Calculations on Li7CuAl8O16 [R-3m] with DFT-r2SCAN yield a hole self-trapping energy of 1.11 eV and a hole polaron level depth (ε_pol − E_VBM) of 2.33 eV. With DFT-HSE06, we obtain for Bi6CuZr6S19Cl5 [Pmn21] a calculated VBM–CBM gap of 2.02 eV.